Calculated properties

(011̄1) Pt₂BeGa₂ surface [P3̄m1] by PBEsol -> work function 4.72 eV
(011̄8) Lu₂PtB₃C₃Bi surface [R3] by r²SCAN -> surface energy 1.53 J/m²
CaAu₄Zn₂ [I4/mmm] by r²SCAN -> density 12.47 g/cm³, energy above competing phases -7 meV/atom, cohesive energy 3.15 eV/atom, states at Fermi level 0.29 per eV per atom
Ba₂MgH₂O₂ [I4/mmm], wavelength: 248, thickness: 2000, diameter: 50, bias: 3, gap: HSE06, bands: semilocal by AMSET (on r2SCAN's bands) -> mobility of electrons in the photodiode 108.1 cm²/(V s), mobility of holes in the photodiode 13.9 cm²/(V s)
Al₂GeSe [I4̄2d], temperature: 300, mass of: Al, mass: 9.0 by Boltzmann equation in r2SCAN, with Al's mass set to 9 -> share of the lattice thermal conductivity that is tunnelling between modes at 300 K by the Boltzmann equation in r2SCAN, with one element's mass changed 1.00 %, share of the heat-carrying phonons' scattering that is by four-phonon collisions at 300 K by the Boltzmann equation in r2SCAN, with one element's mass changed 8.0 %, free path beyond which half of the heat is carried at 300 K by the Boltzmann equation in r2SCAN, with one element's mass changed 201.0 nm, lattice thermal conductivity along a at 300 K by the Boltzmann equation in r2SCAN, with one element's mass changed 34.93 W/(m K), lattice thermal conductivity along b at 300 K by the Boltzmann equation in r2SCAN, with one element's mass changed 34.93 W/(m K), lattice thermal conductivity along c at 300 K by the Boltzmann equation in r2SCAN, with one element's mass changed 30.51 W/(m K)
(001) Zn₂Al₂SnAs₄Se surface [I4̄m2] by r²SCAN (remark: may be polar) -> surface energy 1.39 J/m²
K₂SrHgSb₂ [Pmc2₁] by r2SCAN+rVV10 -> density 5.12 g/cm³, energy above competing phases -5 meV/atom, cohesive energy 2.42 eV/atom
(100) Suzuki-type Na₆MgCl₈ surface by r²SCAN -> surface energy 0.21 J/m²
Tb₃Al [P6₃/mmc] by anisotropic Eliashberg theory in r2SCAN -> superconducting temperature by anisotropic Eliashberg theory in r2SCAN 4.7 K
Cu(CO)(HF)(BF₄) [P2₁/m] by r2SCAN+U+rVV10 -> formation energy -1.98 eV per atom
CsAgIn₂Te₄ [P3₁21] by r²SCAN -> lattice thermal conductivity along a at 300 K by the Boltzmann equation in r2SCAN 0.57 W/(m K), lattice thermal conductivity along b at 300 K by the Boltzmann equation in r2SCAN 0.57 W/(m K), lattice thermal conductivity along c at 300 K by the Boltzmann equation in r2SCAN 0.56 W/(m K), free path beyond which half of the heat is carried at 300 K by the Boltzmann equation in r2SCAN 33.9 nm, mean lattice thermal conductivity with one isotope of each element at 300 K by the Boltzmann equation in r2SCAN 0.57 W/(m K), share of the heat-carrying phonons' scattering that is by four-phonon collisions at 300 K by the Boltzmann equation in r2SCAN 10.6 %
TlIn₃P₄ [P4̄3m] by r2SCAN+rVV10 -> volume 25.9 Å³ per atom